Simulation summary

## Hg2ZnSeTe2(100) surface (Imm2), 4.4 Å film
DFT (LDA) results
ionization energy: 5.41 eV

## SnS, sheet
DFT-PBE results
ionization energy: 4.62 eV

## Li2PdO2(010) surface (Immm), 7.6 Å film
HSE06@PBE results
ionization energy: 5.33 eV

## CsMgCl3, slab cut parallel to the (11-20) plane, about 7 Å thick (on the ordered crystal's own axes), with I for the outermost Cl
DFT-PBE results
ionization energy: 5.96 eV

## Sn2GeSe6 (P-31m), sheet, 2 layers
LAK results
ionization energy: 6.16 eV

## In3Al2As4Sb (Cm), (010) surface, 6.4 Å film
DFT-PBE results
ionization energy: 5.04 eV

## t-HfO2(100) surface, 5.3 Å film
HSE06@PBE results
ionization energy: 5.75 eV

## ordered Ga0.5Al0.5P(11-20) surface (R3m), 7.8 Å film
DFT-PBE results
ionization energy: 5.59 eV

## Si3CGe2(100) surface (I-4m2), 7.3 Å film, hydrogen-capped
DFT-PBE results
ionization energy: 4.05 eV

## In2ScAlAs4 (P3m1), (11-20) surface, 6.3 Å film
DFT-PBEsol results
ionization energy: 5.03 eV

## ordered Mg0.75Zn0.25O(010) surface (C2/m), 6.0 Å film
HSE06@PBE results
ionization energy: 6.16 eV

## Si3AsP2, sheet
DFT (LDA) results
ionization energy: 5.76 eV

## hexagonal Y2O2S(11-20) surface, 5.6 Å film
vdW-DF-cx results
ionization energy: 3.93 eV

## Ge2Sb2Te5(010) surface (Cm), 6.0 Å film
DFT-r2SCAN results
ionization energy: 4.59 eV

## AgCu2Cl3(100) surface (I-4m2), 7.5 Å film
DFT-HSE06 results
ionization energy: 6.36 eV

## InS (P63/mmc), 2D sheet, 2 layers
PBE+D3 results
ionization energy: 5.97 eV

## ordered Sn0.5Ge0.5O2(110) surface (I41md), 7.0 Å film
DFT-PBE results
ionization energy: 7.99 eV

## AlBN2(11-20) surface (P3m1), 7.1 Å film
r2SCAN+rVV10 results
ionization energy: 5.17 eV

## ordered LiTa0.5Nb0.5O3(010) surface (Amm2), 9.8 Å film
DFT-PBEsol results
ionization energy: 7.60 eV

## W2MoS6 (Cm), 2D sheet, 2 layers
PBE+D3(BJ) results
remark: doubtful
ionization energy: 5.33 eV

## BiSeI(010) surface (Pnma), 4.2 Å film
RPBE results
ionization energy: 5.90 eV
experiment: BiSeI (Pnma): ionisation energy = 6.3 eV (approximate; BiOI contamination observed on sample surface)

## cubic K2PtBr6 (Fm-3m), (111) surface, 12.2 Å film
DFT-r2SCAN results
ionization energy: 6.53 eV

## ordered Mg0.5Zn0.5O(11-20) surface (P3m1), 8.2 Å film
DFT-PBE results
ionization energy: 5.75 eV

## wurtzite CdS(11-20) surface, 12.4 Å film
HSE06@PBE results
ionization energy: 6.73 eV
experiment: CdS (P63mc): ionisation energy = 7.21 eV